Crystal	Functional	Interface distance d<sub>int</sub> [Å]
Rh(001) on Bi<sub>2</sub>O<sub>3</sub>(010) (bismite type)	r2SCAN+rVV10	1.45
Cu(111) on C(0001) (graphite structure)	r2SCAN+rVV10	3.50
Ir(001) on YF<sub>3</sub>(001) (β-YF3 type)	r2SCAN+rVV10	2.14
CuAu(101) on Nb<sub>2</sub>O<sub>5</sub>(100) (B-type pentoxide type)	r2SCAN+rVV10	2.10
Pd(111) on RuSi(110) (caesium chloride type)	r2SCAN+rVV10	2.01
Pd(001) on C(0001) (graphite structure)	r2SCAN+rVV10	2.36
Ag(001) on YTaO<sub>4</sub>(−111) (M′-fergusonite type)	r2SCAN+rVV10	2.18
Mg(0001) on YTaO<sub>4</sub>(010) (M′-fergusonite type)	r2SCAN+rVV10	2.16
Ir(001) on Ni<sub>2</sub>Si(210) (Co2Si type)	r2SCAN+rVV10	1.62
Ru(0001) on BaSO<sub>4</sub>(100) (baryte type)	r2SCAN+rVV10	2.18
Nb(110) on Ti-terminated PbTiO<sub>3</sub>(100) (tetragonal perovskite type)	r2SCAN+rVV10	1.69
TiN(001) on LiTaO<sub>3</sub>(11−20) (lithium niobate type)	r2SCAN+rVV10	1.91
Ag(001) on SrMoO4(001) (scheelite structure)	r2SCAN+rVV10	2.38
CuPd(110) on LiYF<sub>4</sub>(101) (scheelite type)	r2SCAN+rVV10	2.03
Zr(0001) on LaScO3(100) (orthorhombic perovskite structure)	r2SCAN+rVV10	1.38
Pt(001) on Si<sub>2</sub>N<sub>2</sub>O(010) (sinoite type)	r2SCAN+rVV10	1.60